Simulation summary

With r²SCAN, we obtain for the (101) surface of CaY2Zn2 (P4/mbm) (11.8 Å film) a theoretical bandgap energy of 0.0 eV.